Simulation summary

We ran DFT (LDA) on the MgZn₂S₃ (010) surface (Imm2, #44) (11.6 Å thick layer) and found that its electron affinity is 4.23 eV.
We ran TASK on the (010) surface of Ba2Se3 (P-1) (4.9 Å film) and found that its electron affinity is 1.13 eV.
When InGa (Cmmm) is calculated with DFT (r2SCAN), the computed band gap is 0.00 eV.
We ran DFT-PBEsol on Cu₃ScIn₂O₆ (C2/m, #12) and found that its energy of formation is -1.55 eV per atom.